DFT results

With HSE06 hybrid DFT, we obtain for SrTe (Pm-3m) (on the lattice of BaTe) (remark: without LO-TO splitting) a highest Γ-point phonon frequency of 36 1/cm.
With PET-OMat-S (machine-learned potential), we obtain for tetragonal Ga2GeMgN4 (#121) (uniaxial strain ε = -1% along [001]) (remark: without LO-TO splitting) a highest Γ-point phonon frequency of 683 1/cm.
Calculations on cubic Cu4MgZr (#216) with r2SCAN meta-GGA (remark: without LO-TO splitting) yield a highest Γ-point phonon frequency of 305 1/cm.
With PET-OMAD-S (machine-learned potential), we obtain for orthorhombic NbPtRhRu (#47) (remark: without LO-TO splitting) a highest Γ-point phonon frequency of 205 1/cm.
Calculations on orthorhombic BPd2 (#58) (uniaxial strain ε = +2% along [001]) with HSE06 hybrid DFT (remark: without LO-TO splitting) yield a highest Γ-point phonon frequency of 566 1/cm.
Calculations on SrCd2O3 (Cmmm) with r2SCAN meta-GGA (remark: doubtful: two programs disagree under PBEsol; without LO-TO splitting) yield a highest Γ-point phonon frequency of 569 1/cm.
Calculations on NaAg3HfS4 (P-43m) (+2.25% shear strain between [001] and [110]) with r2SCAN meta-GGA (remark: without LO-TO splitting) yield a highest Γ-point phonon frequency of 368 1/cm.
With r2SCAN meta-GGA, we obtain for cubic Cs3S4Ta (#217) (in the Tl3TaS4 lattice) (remark: without LO-TO splitting) a highest Γ-point phonon frequency of 433 1/cm.
Calculations on cubic CrMn2Ni (#225) (under biaxial strain of +1.2% in the (001) plane) with DFT (PBEsol) (remark: doubtful; without LO-TO splitting) yield a highest Γ-point phonon frequency of 260 1/cm.
Calculations on 1T-S2Ti (#164) (uniaxial ε_[11-20] = +2%, ε_⊥ = 0) with GFN1-xTB (tight binding) (remark: doubtful: it relaxed to a cell whose proportions differ from the given one's by over 8%; without LO-TO splitting) yield a highest Γ-point phonon frequency of 307 1/cm.
Calculations on CuGa3As2Te2 (P-4m2) (-0.5% biaxial strain in the (110) plane) with r2SCAN meta-GGA (remark: without LO-TO splitting) yield a highest Γ-point phonon frequency of 259 1/cm.
Calculations on monoclinic Al3As2GaN2 (#8) with MACE-MPA-0 (machine-learned potential) (remark: doubtful: it relaxed to a cell whose proportions differ from the given one's by over 8%; without LO-TO splitting) yield a highest Γ-point phonon frequency of 512 1/cm.